Calculated properties

Compound & System & Functional & Remark & log10 of the forward rate constant in s⁻¹ at 200 °C & log10 of the forward rate constant in s⁻¹ at 300 °C & log10 of the forward rate constant in s⁻¹ at 400 °C & log10 of the reactive sticking coefficient at 300 °C \\
\hline
elementary step AlH$_2$(hfac)* → hfac* + AlH$_2$* over Rh(111) & hfac: hexafluoroacetylacetonate & harmonic transition-state theory on optB88-vdW//rev-vdW-DF2 & the same calculation in rev-vdW-DF2 missed its lab check on barriers; only an estimate, as no saddle converged & 2.1 & 4.0 & 5.3 & 0.0 \\